tetragonal BaS3 (#113), substitutional chlorine on the sulfur site, crystallographic site 4e, x/a = 0.18, y/b = 0.68, z/c = 0.48 by HSE06 hybrid DFT -> transition level ε(0/+1) measured from the VBM 0.47 eV, transition level ε(0/+1) measured down from the CBM 2.00 eV, transition level ε(-1/0) measured from the VBM 1.08 eV, transition level ε(-1/0) measured down from the CBM 1.39 eV